Computed values

formula & system & method & remark & result \\
\hline
Sc in place of one Ni atom in the top plane of the ferromagnetic Ni(111) surface & - & rev-vdW-DF2 & - & Sc height above the topmost atoms of the clean surface 0.57 angstrom; off-centre displacement of the scandium atom 0.57 angstrom; Sc–Ni NN distance 2.57 angstrom; Bader charge of the scandium atom 1.37 e; ΔM_slab -2.7 μB; maximum host-atom displacement Δr_max 0.04 angstrom \\
stepped Ir(211) with one Ir atom at a depth of 0.7 Å replaced by Sc & - & rev-vdW-DF2 & - & Sc height above the topmost atoms of the clean surface -0.32 angstrom; off-centre displacement of the scandium atom 0.40 angstrom; Sc–Ir NN distance 2.68 angstrom; Bader charge of the scandium atom 1.54 e; maximum host-atom displacement Δr_max 0.07 angstrom \\
Sc-doped Mo(100) (one substitutional dopant, site 3.0 Å below the surface) & - & rev-vdW-DF2 & - & Sc height above the topmost atoms of the clean surface -3.01 angstrom; off-centre displacement of the scandium atom 0.02 angstrom; Sc–Mo NN distance 2.76 angstrom; Bader charge of the scandium atom 1.22 e; maximum host-atom displacement Δr_max 0.07 angstrom \\
Sc in place of one Mo atom 1.2 Å below the Si-terminated hexagonal MoSi2(10-11) surface & - & rev-vdW-DF2 & - & Sc height above the topmost atoms of the clean surface -0.79 angstrom; off-centre displacement of the scandium atom 0.42 angstrom; Sc–Si NN distance 2.66 angstrom; Bader charge of the scandium atom 1.35 e; maximum host-atom displacement Δr_max 0.31 angstrom \\
substitutional Sc at the Ni site 4.0 Å below the Ni/Si-terminated NiSi(111) surface & axes b < a < c & rev-vdW-DF2 & metastable, as a structure with a displaced host atom lies lower & Sc height above the topmost atoms of the clean surface -3.71 angstrom; off-centre displacement of the scandium atom 0.41 angstrom; Sc–Si NN distance 2.52 angstrom; Sc–Ni NN distance 2.62 angstrom; Bader charge of the scandium atom 1.26 e; maximum host-atom displacement Δr_max 0.46 angstrom \\